First-principles data

Q: What does r²SCAN give for the Mo-Mo contact between bcc (110) faces with interfacial N at 3.6 at/nm² (listed from the bottom up, close-packed rows parallel) (remark: an idealized interface)?
A: The mean Bader partial charge of N in the interlayer is -1.54 e and the shortest N-Mo contact is 1.99 angstrom.

Q: What does r²SCAN give for the C54 TiSi2(001) / about 5 Å of melt-quenched TaN / C54 TiSi2(001) junction (the lowest in energy of 3 small samples, listed from the bottom up, close-packed rows parallel, with a the shortest axis and c the longest) (remark: a learned potential made the glass; the film is partly ordered; the film has reacted with the leads)?
A: The mean Bader partial charge of N in the interlayer is -1.70 e and the mean Bader partial charge of Ta in the interlayer is 1.66 e.